According to ωB97X-D3(BJ), the product complex of the gas-phase silylation Rh(Me-amd)(CO)2 + SiH4 → Rh(SiH3)(CO)2 + HMe-amd (singlet; HMe-amd: N,N'-dimethylacetamidine, Me-amd: N,N'-dimethylacetamidinate) has a Rh-N distance (bond that the reaction breaks) of 2.12 Å, a Rh-N Mayer bond order (bond that the reaction breaks) of 0.33, a H-Si distance (bond that the reaction breaks) of 3.14 Å, a H-Si Mayer bond order (bond that the reaction breaks) of 0.00, a Rh-Si distance (bond that the reaction forms) of 2.38 Å and a Rh-Si Mayer bond order (bond that the reaction forms) of 0.81.